Simulation summary

crystal  space group  method  remark  enthalpy of formation [eV per atom]
Sn8AuPt  C222, #21  SCAN  doubtful: it includes the strain energy of another functional's geometry  -0.17